Computed values

Q: What does PBE give for a nanosheet of BiInPBr (+4% biaxial strain in its plane) (remark: doubtful)?
A: The electron affinity is 5.34 eV.

Task: estimate the WC result for MoP [P6$_3$/mmc, No. 194].
Answer: density of states within about 0.4 eV of the Fermi level 0.436 states/eV per atom

Q: What does PBE give for CuScTe$_2$ [P3m1, No. 156] (-2% uniaxial strain along [11-20])?
A: The lattice constant a is 4.238 Å, the lattice constant c is 6.832 Å, the density is 5.765 g/cm³, the mean distance to the nearest neighbour is 2.661 Å, the shortest distance from Sc to its first shell of neighbours is 2.901 Å and the longest distance from Sc to its first shell of neighbours is 3.030 Å.

Task: estimate the PBEsol result for a two-dimensional structure of ordered ReSe1.5S0.5 (-0.75% in-plane biaxial strain).
Answer: mean distance to the nearest neighbour 2.420 Å, height between the outermost atoms 3.623 Å, shortest distance from Se to its first shell of neighbours 2.427 Å and longest distance from Se to its first shell of neighbours 2.607 Å